First-principles data

compound; symmetry; functional; coherence length without defects in r2SCAN [nm]; London penetration depth without defects [nm]; product of λ and the phonons' mean square energy in r2SCAN [meV²]; logarithmic mean energy of the phonons that couple in r2SCAN [meV]
La3Cu9Zn2; Immm; DFT-r2SCAN; 442; 65; 72; 8.9